Task: estimate the r²SCAN result for the complex formed by a missing O atom and an Y-for-Hf substitution in ordered Hf0.5Zr0.5O2 (Pc, monoclinic) (ferroelectric orthorhombic phase with alternating (001) planes of Hf and Zr, q = -1, at the O site neighboring 2 Hf at 2.12–2.24 Å and 2 Zr at 2.15–2.26 Å) (remark: such values missed their lab check).
Answer: initial-state O 1s binding-energy shift from the perfect crystal (one atom 3.2 Å from the defect's centre) -0.13 eV, initial-state O 1s binding-energy shift from the perfect crystal (one atom 3.3 Å from the defect's centre, the lower in value of 2 sorts there) -0.35 eV, initial-state O 1s binding-energy shift from the perfect crystal (one atom 3.3 Å from the defect's centre, the higher in value of 2 sorts there) -0.03 eV and initial-state O 1s binding-energy shift from the perfect crystal (mean over 2 atoms 3.4 Å from the defect's centre) -0.04 eV

Q: What does r²SCAN ΔSCF give for a Ga atom (with a share of the trapped electrons; neighbours O at 1.85, 1.88 and 1.98 Å; nearest metal In at 2.88 Å; 1.82 Å from the defect) at an O vacancy (charge 0; the missing O was bonded to 1 In and 2 Ga; nearest metals In at 1.7 Å, Ga at 1.8 Å, Ga at 2.6 Å, Ga at 3.1 Å and In at 3.8 Å) in amorphous multicomponent oxide with In, Ga and Zn cations in a mole ratio of 3:2:1 (remark: not checked against measurements; a learned potential made the glass)?
A: The core-level Ga 2p binding-energy shift (relative to its element's mean in the defect-free film) is -0.45 eV.

Q: What does G0W0@ωB97X-D3(BJ)//ωB97X-D3(BJ) give for gaseous Co(NMe2) (name: (dimethylamido)cobalt) (remark: not checked against measurements; a ground state's spin is unsure; spin-contaminated)?
A: The binding energy of occupied level 7 (counted from the highest, with levels of like energy grouped) is 9.6 eV, the binding energy of occupied level 8 (counted from the highest, with levels of like energy grouped) is 9.8 eV, the binding energy of occupied level 9 (counted from the highest, with levels of like energy grouped) is 10.6 eV, the binding energy of occupied level 10 (counted from the highest, with levels of like energy grouped) is 10.9 eV, the binding energy of occupied level 11 (counted from the highest, with levels of like energy grouped) is 11.1 eV and the binding energy of occupied level 12 (counted from the highest, with levels of like energy grouped) is 11.7 eV.

Task: estimate the r²SCAN on HSE06 geometries result for a Br-for-O substitution in m-hafnium oxide (charge +2, spin 1/2, on the O site with 3 Hf at a mean 2.08 Å, about C1 symmetry, nucleus: Hf with 7 O at 2.04 to 2.30 Å, 2.12 Å from the atom with the most spin) (remark: this charge is never the stable one).
Answer: net spin on the atom (in its Voronoi cell) -0.008 electrons